Simulation summary

At the vdW-DF3-opt1 level, substitutional palladium on the silver site in Sc$_5$Co$_2$Ag in Fmmm (1 in 4) shows a substitution energy E$_{sub}$ of -1.23 eV.